Computed values

- CdZnTe2 [R3m]: r2SCAN+rVV10 E_f -0.5 eV per atom
- KSr2InBr6 [R3]: PBEsol E_f -1.9 eV per atom
- GaAlPN [#156]: r2SCAN E_f -0.5 eV per atom
- Pb₂CdS₂Se [#8]: SCAN (remark: doubtful: it includes the strain energy of another functional's geometry) E_f -0.6 eV per atom
- ordered Ga₀.₄Sc₀.₆N [#160]: r2SCAN E_f -1.3 eV per atom
- Ti₂Mo [#139]: r2SCAN E_f 0.0 eV per atom
- LaGaSe₂ [#166]: PBEsol E_f -1.3 eV per atom
- GaAl₅ [#164]: HSE06 (remark: doubtful: it includes the strain energy of another functional's geometry) E_f 0.0 eV per atom
- Ge₂MgSe₂Te [#71]: HSE06 E_f -0.4 eV per atom
- Cu2ZnSiSSe3 [Cm]: HSE06 E_f -0.6 eV per atom
- ordered Ge₀.₅Si₀.₅SSe [#5]: r2SCAN E_f -0.5 eV per atom
- Mg₂LaHgP₃ [#194]: HSE06 E_f -0.9 eV per atom
- PdAlF₆ [#12]: r2SCAN+rVV10 E_f -2.5 eV per atom
- Mo₃Rh [#225]: PBEsol E_f 0.2 eV per atom
- BaLaV₂O₅ [#123]: PBEsol (remark: doubtful) E_f -2.7 eV per atom
- Cu₂HgSnS₂Se₂ [#42]: HSE06 E_f -0.4 eV per atom
- ordered Sr₀.₅Ca₁.₅Zn [#123]: r2SCAN E_f -0.1 eV per atom
- Cu₂ScAlSe₄ [#121]: r2SCAN E_f -0.9 eV per atom
- Sc₂Pt₃Zn [#164]: PBEsol E_f -1.0 eV per atom
- Mg₂La₃Zn [#65]: HSE06 (remark: doubtful: it includes the strain energy of another functional's geometry) E_f -0.2 eV per atom
- Ti₃Zn₂Al [#123]: PBEsol E_f -0.3 eV per atom
- CaLaCd2Si2 [Imm2]: r2SCAN E_f -0.5 eV per atom
- Mg₂YAu₂ [#139]: LDA E_f -0.6 eV per atom
- In2Ga2S5Se [C2]: PBEsol E_f -0.5 eV per atom
- TlIrTe₂ [#164]: rSCAN (remark: doubtful: it includes the strain energy of another functional's geometry) E_f -0.3 eV per atom
- Zr₂Si (dizirconium silicide) [#194]: PBEsol E_f -0.7 eV per atom [lab value: Zr2Si (CuAl2 type, I4/mcm): formation enthalpy -50 kcal/mol (298 K)]
- YAgS₂ [#10]: vdW-DF2 E_f -1.6 eV per atom
- ordered Mg₀.₄Cd₀.₂Zn₀.₄S [#160]: HSE06 E_f -1.2 eV per atom
- Hf3ZrAu4Al4 [Imm2]: r2SCAN E_f -0.6 eV per atom
- Zr₃PdPt₂Zn₃In₃ [#44]: HSE06 E_f -0.6 eV per atom
- VGeS4 [I41md]: r2SCAN+D3(BJ) E_f -0.6 eV per atom
- NbCu₃ [#221]: rSCAN E_f 0.4 eV per atom